DFT results

Q: What does DFT-LDA give for B3Al3PSb5 (P3m1)?
A: The volume per atom is 21.5 A^3/atom.

Task: estimate the AM05 result for Si5GeN8 (Pm) ((100) in-plane biaxial strain of -0.8%).
Answer: hole eff. mass (directional harmonic avg.) 1.035 m₀